Computed values

At the r²SCAN + transition-state theory with r²SCAN vibrations level, the Cu vacancy on Al-terminated C2/m CuAl(110) (ideal cut, lowest-energy termination, cell with β = 125°) (remark: this method missed its lab check on pure metals' adatoms; its lowest form is Al vacancy plus Al on Cu's site; a lower path may exist; a lower form of the defect may exist; may depend on the cell's size; this ideal face wouldn't be stable in equilibrium; the path runs obliquely to this direction) shows a log10 of the defect's own diffusion coefficient in cm²/s at 300 °C (across [1-10]) of -13.0.

At the ωB97M-V/SMD//B3LYP-D4 level, the aqueous cleavage of the Si-Si bond of SiH3-SiH3 (a cluster model of silicon) by water (helped by H3PO4) (3 further explicit waters, etchant at 1 mol/L, direct path with no adduct) (remark: this method missed its lab check) shows a gas-phase electronic part of the Gibbs energy barrier at 25 °C of 79.4 kJ/mol, a continuum solvation part of the Gibbs energy barrier at 25 °C of 8.9 kJ/mol, a zero-point part of the Gibbs energy barrier at 25 °C of 3.5 kJ/mol, a thermal enthalpy part of the Gibbs energy barrier at 25 °C of -2.6 kJ/mol and an entropic (-TΔS) part of the Gibbs energy barrier at 25 °C of 54.0 kJ/mol.

At the PBEsol level, Ta2Co (I4/mcm) (r2SCAN structure) shows a mean Fermi velocity of 3.37 ×10⁵ m/s.

At the RPBE//r²SCAN+rVV10 level, the reaction aniline → C6H6N* + H* (by C-H scission) on bare NiSi(010), in the setting Pnma, whose b is the shortest axis (1.13 nm² cell) (remark: r2SCAN+rVV10 missed its lab check on barriers; the slab has a lower form) shows an activation barrier (from the adsorbed state) of 0.79 eV and a transition-state energy (relative to the separated reactants) of 0.47 eV.

At the transition-state theory on r²SCAN+rVV10 level, the reaction Al-O + H2O → Al-OH + H-O of one molecule with one Al-O bond in a-Al2SiO5 (at one 1.8 Å bond picked as typical, with the attacked Al bonded to 4 O, and the leaving O to 3 Al at angles of 123° and 127° to the bond) (remark: not checked against measurements; a learned potential made the glass; other bonds change too; the search is unsure in glasses with a metal; the attacked bond doesn't fully break; no tunnelling or back reaction) shows a log10 of the rate constant in s⁻¹ (once the molecule is beside the bond, 400 °C) of 6.5, a log10 of the rate per bond in s⁻¹ (in equilibrium with the gas at 1 bar, 400 °C) of -8.2, a log10 of the rate constant in s⁻¹ (once the molecule is beside the bond, 900 °C) of 9.5 and a log10 of the rate per bond in s⁻¹ (in equilibrium with the gas at 1 bar, 900 °C) of -2.8.

According to r²SCAN ΔSCF on r²SCAN+rVV10 geometries, a surface Al atom (bonded to 6 Ni and 2 Al, and to F of the adsorbate; 0.2 Å above the adsorbate-free surface's top heavy atom; one of 2 alike) beside intact adsorbed SiF4 on clean NiAl(110) slab (coverage 1.08 per nm²) (remark: its lab check passed, but had no case like this; partly dissociated, with a bond stretched by over 18%; its calibration, in a metal, may not carry over) has a core-level Al 2p3/2 binding energy (from the Fermi level, calibrated to one measured line) of 73.04 eV.

At the r²SCAN with HSE06 band edges level, N-site As (AsN) in wurtzite gallium nitride (P6_3mc) (remark: not converged with the cell's size; a charge may not be stable; the host's gap may be too narrow) shows a transition level above valence band (+2/+1) of 0.09 eV and a transition level below conduction band (+2/+1) of 3.13 eV.

At the HSE06 + Boltzmann transport with a constant mean free path level, YGaI (P-3m1) (r2SCAN structure) (remark: the same calculation in r2SCAN missed its lab check; without dispersion, so weakly bound layers or chains may lie too far apart; its Fermi surface is small, so slight doping could change this greatly; so anisotropic that a polycrystal's value can lie far from the mean) shows an ordinary weak-field Hall coefficient at 295 K (negative if electron-like) (field along a) of 102 ×10⁻¹⁰ m³/C, an ordinary weak-field Hall coefficient at 295 K (negative if electron-like) (field along c) of -154 ×10⁻¹⁰ m³/C and an ordinary weak-field Hall coefficient at 295 K (negative if electron-like) (averaged over directions) of 16.9 ×10⁻¹⁰ m³/C.

According to HSE06 on r²SCAN geometries, an O atom (neighbours In at 2.15 Å (which has 6 O), In at 2.18 Å (5 O), In at 2.24 Å (4 O), In at 2.42 Å (5 O); 2.91 Å from the defect) at an O vacancy holding one H (charge +1; as H on metal; the missing O was bonded to 3 In; nearest metals In at 1.9 Å, In at 2.0 Å, In at 2.9 Å, In at 3.6 Å and In at 3.7 Å) in amorphous In2O3 (remark: such values missed their lab check; a learned potential made the glass; the sign means little, as η is near 1) has a quadrupole coupling C_Q of ¹⁷O of 1.68 MHz and a field-gradient asymmetry η of 0.84.

At the a mean-field microkinetic model on rev-vdW-DF2 (worse than guessing on published processes) level, thermal ALD of Ru on Ru(0001) from Ru(Me-amd)2(CO)2, then O2, then NH3 (doses: 10 Pa for 2 s then 100 Pa for 10 s then 100 Pa for 10 s, with 5 s purges, Me-amd: N,N'-dimethylacetamidinate) (remark: this model missed its lab check; the model has no sink for the precursor's carbon, so any that stays limits growth; no growth of Ru, with solid RuO2 favoured; that may be false, as this functional puts deposition too far uphill) shows a net Ru growth per cycle (100 °C) of 0.00 atoms/nm².

According to transition-state theory on HSE06-D3(BJ)//r²SCAN+rVV10, the reaction O-H* + HfCl4 → O-HfCl3* + HCl at a full inhibitor layer of butanethiol (bound by BuSH + OH* → C4H9S* + H2O; 3.1 per nm²) on amorphous Ta2O5 with 4.7 OH/nm² (1.27 nm² cell, gas at 10 Pa) (remark: not checked against measurements; an unconfirmed saddle; one patch of a glass that a learned potential made; the slab has a lower form; with estimated vibrations) has a log10 of the net rate per site in s⁻¹, ignoring competing reactions (150 °C) of 2.3, a log10 of the net rate per site in s⁻¹, ignoring competing reactions (250 °C) of 3.9 and a log10 of the net rate per site in s⁻¹, ignoring competing reactions (350 °C) of 4.1.

According to PBEsol ΔSCF on r²SCAN+rVV10 geometries, a surface O atom (bonded to 3 Zr, and to Zr of the adsorbate; 0.9 Å below the adsorbate-free surface's top heavy atom) beside the adsorbed product of the step O-Zr(NMe2)3* + O3 → O-Zr(NMe2)2(NMeCH2-OOOH)* (earlier: Zr(NMe2)4 binds at O-H and loses NMe2 as HNMe2) on hydroxylated monoclinic ZrO2(-111), with 4.5 bridging OH per nm² (coverage 0.75 per nm²) (remark: its lab check passed, but had no case like this; the product may have lower forms) has a core-level O 1s binding energy (from the vacuum level of the adsorbate-free surface, calibrated to one measured line) of 534.72 eV and a core-level O 1s binding-energy shift (relative to the substrate's own line) of -0.11 eV.

At the HSE06 on r²SCAN geometries level, an O atom (bonded to 3 In and 1 Zn at 1.86 to 2.23 Å) in amorphous In-Ga-Zn oxide (In:Ga:Zn = 5:1:3) (defect-free, quenched sample 1) (remark: such values missed their lab check; a learned potential made the glass) shows a quadrupole coupling C_Q of ¹⁷O of -1.73 MHz.

At the ωB97M-V//ωB97X-D3(BJ) level, gaseous TiCl2(NSi2H6) (name: dichloro(disilylamido)titanium) (remark: not checked against measurements) shows an adiabatic ionization energy (the cation is rearranged) of 7.49 eV.

At the r²SCAN+rVV10 level, Si dangling bond with two Si and one O back bonds near the Si(001)/SiO2 interface (1.2 Å into the Si from interface 1, total charge 0, reaction: Si• + HF → Si-F + H) (remark: one path at one site in one model; the released atom ends up bonded, not free; not checked against measurements) shows a reaction energy (final less initial state) of -1.04 eV.

According to PBEsol on rescaled r²SCAN geometries, a free-standing 0.62 nm thick (010) film of titanium disilicide (Fddd) (with a the shortest axis and c the longest, 9 atomic layers, both faces Si-terminated and cut 0.72 Å above the next Ti layer, with 4.9 Cl atoms/nm² adsorbed in an ordered layer on the top face, 300 K, current along [10-1]) (remark: not checked against measurements) has a ballistic conductance per width (Fermi level shifted by -0.2 eV) of 3.18 G₀/nm, a ballistic conductance per width (Fermi level shifted by -0.1 eV) of 2.82 G₀/nm, a ballistic conductance per width (Fermi level shifted by +0.1 eV) of 3.11 G₀/nm and a ballistic conductance per width (Fermi level shifted by +0.2 eV) of 3.67 G₀/nm.

According to rev-vdW-DF2, the reaction Ru(CO)2* → Ru(CO)* + CO* on Ru/Si-terminated CsCl-type RuSi(110) (remark: this method puts whole depositions too far uphill) has a reaction energy (each species adsorbed separately) of 0.44 eV.

At the HSE06 level, a Si vacancy near the interface of HfO2 on Si(001) (0.3 Å into the Si from interface 1, the upper (001) face of Si against HfO2, at a site bonded to 2 O + 2 Si) (remark: one site in one model; one charge is only metastable; includes a wider rearrangement of the stack; not converged with the cell's size; this method missed its lab check; includes rebonding) shows a mass-weighted displacement ΔQ between the charge states (0/-1) of 15.5 amu^½ Å.

According to LDA on PBEsol geometries, randomly placed B atoms on Si sites in nickel disilicide (Fm-3m) (12.1 per 100 lattice sites, or 18% of the Si sites) has a density of states at the Fermi level of 0.23 states/(eV atom).

At the PBE0-D3(BJ)//ωB97X-D3(BJ) level, the protonolysis reaction RhCl(CO)2(g) + N2H4(g) → Rh(NH2NH)(CO)2(g) + HCl(g) (remark: the same calculation in ωB97M-V missed its lab check on activation energies) shows a transition-state enthalpy at 298 K (relative to the separated reactants, singlet path, step 1 of 2) of -59.1 kJ/mol.

According to scalar-relativistic LDA, an isolated pair of neutral N and Mn atoms (lowest electronic state found, relative to the separate atoms) (remark: not checked against measurements) has an interaction energy (0.4 Å apart) of 727.3 eV, an interaction energy (0.45 Å apart) of 527.0 eV, an interaction energy (0.5 Å apart) of 380.5 eV, an interaction energy (0.6 Å apart) of 196.4 eV, an interaction energy (0.7 Å apart) of 101.5 eV and an interaction energy (0.8 Å apart) of 52.87 eV.

According to r²SCAN+rVV10, the 6-cation-layer CeO2(100) slab (fluorite, Fm-3m) in vacuum (bare) (remark: not checked against measurements) has a mean bond length of O bound to 2 cations (at the surface) of 2.17 Å, a mean Bader charge of O bound to 2 cations (at the surface) of -1.12 e, a mean bond length of O bound to 4 cations (at the surface) of 2.37 Å and a mean Bader charge of O bound to 4 cations (at the surface) of -1.22 e.

According to r²SCAN-D4//ωB97X-D3(BJ), an intermediate of the gas-phase insertion Co(tmeda)Cl2 + SiH2 → Co(SiH2Cl)(tmeda)Cl (quartet, with both the old and the new bonds, off the path; tmeda: tetramethylethylenediamine) (remark: not checked against measurements) has an enthalpy at 298 K relative to the separated reactants of -116.9 kJ/mol.

At the PBEsol on HSE06 geometries level, Zr on Si's site in beta-Si3N4 (P63/m) (charge -1, spin 1/2, about Cs symmetry, nucleus: Si with 4 N at 1.72 to 1.76 Å, 3.58 Å from the atom with the most spin, mean of 2 alike) (remark: the isotropic part lacks core polarization) shows an isotropic ²⁹Si hyperfine coupling a of -6.61 MHz and an axial ²⁹Si hyperfine coupling b (A∥ = a + 2b) of -0.55 MHz.